PBEsol predicts that Nb2C (P-3m1) (using the Sc2C cell parameters) has a resistivity times mean free path, ρλ (along c) of 15.99 10⁻¹⁶ Ω m².